Calculated properties

derived from HSE06, and from the study of self-trapping (r2SCAN+rVV10, with the carrier's self-interaction removed), with any spin-orbit correction run on rhombohedral MgCN2 [No. 166] finished: theoretical band gap (including any spin-orbit correction) minus the self-trapped hole level depth = 4.16 eV